First-principles data

compound & system & theory & remark & net charge of the gas-derived atoms at the transition state from Bader analysis [e] & total Bader charge of the gas-derived atoms in the adsorbed product state [e] \\
\hline
α-quartz SiO$_{2}$(0001) slab at a geminal hydroxyl coverage of 9.7 OH/nm² & etch step (*O)2SiF2 + H2(g) → (*O)SiHF2 + *OH (H2 breaking the Si-O back bond), 1.44 nm² surface cell & r²SCAN+rVV10 & charges from the smooth valence density & -0.04 & 0.04 \\